Computed values

Within LDA on rescaled PBEsol geometries, the step edge parallel to [1-10] between (110) terraces of MoSi2 (C11b structure, unreconstructed, one layer high, from the vicinal (3 3 -2) surface with terraces 11.7 Å wide, third lowest-energy edge termination in PBEsol at midway chemical potentials, whose least coordinated atom is Mo with 5 neighbours, with 1 fewer Si atom per period than the crystal and its terraces would have) (remark: the same calculation in r2SCAN+rVV10 missed its lab check) is found to have a step energy per repeat unit at the midpoint of the pure-element chemical potential limits of 1573 meV, a step energy per unit length at chemical potentials midway between the pure-element limits of 349.7 meV/Å, a molybdenum-rich step-edge formation energy per repeat (μ_Mo at its pure-element value) of 1137 meV and a silicon-rich step-edge formation energy per repeat (μ_Si at its pure-element value) of 2009 meV.
The step along [010] on the (100) surface of Ni (Fm-3m) (unreconstructed, one layer high, from the vicinal (301) surface with terraces 5.2 Å wide) was studied in r²SCAN+rVV10 on rescaled PBEsol geometries (remark: this method missed its lab check), where its ledge formation energy per edge repeat unit equals 379 meV and its formation energy per unit length of step edge equals 109.1 meV/Å.
The step edge parallel to [001] between (110) terraces of Rh (Fm-3m, No. 225) (unreconstructed, one layer high, from the vicinal (430) surface with terraces 9.3 Å wide) was studied in RPBE on rescaled PBEsol geometries (remark: the same calculation in r2SCAN+rVV10 missed its lab check; not converged with the slab's thickness or the k-mesh), where its ledge formation energy per edge repeat unit equals 236 meV and its formation energy per unit length of step edge equals 61.4 meV/Å.
The open step edge parallel to [11-2] between (111) terraces of NiSi2 (fluorite structure, unreconstructed, terrace ending in a whole Si-Ni-Si layer, one layer high, from the vicinal (597) surface with terraces 13.3 Å wide, lowest-energy edge termination in PBEsol at midway chemical potentials, whose least coordinated atom is Si with 5 neighbours, stoichiometric) was studied in RPBE on rescaled PBEsol geometries (remark: the same calculation in r2SCAN+rVV10 missed its lab check), where its ledge formation energy per edge repeat unit equals 844 meV and its formation energy per unit length of step edge equals 125.8 meV/Å.
The step along [010] on the (100) surface of Pt (Fm-3m) (unreconstructed, one layer high, from the vicinal (401) surface with terraces 7.8 Å wide) was studied in RPBE on rescaled PBEsol geometries (remark: the same calculation in r2SCAN+rVV10 missed its lab check), where its ledge formation energy per edge repeat unit equals 142 meV and its formation energy per unit length of step edge equals 35.6 meV/Å.